HSE06+D3 run on Sn4CdHg3Se8 (R3m) finished: enthalpy of mixing ΔH_mix from the R3m end members SnHgSe₂ and SnCdSe₂ = 0.674 meV per atom
BEEF-vdW run on Sn2CdHgSe4 (Pm) finished: enthalpy of mixing ΔH_mix from the R3m end members SnHgSe₂ and SnCdSe₂ = 0.829 meV per atom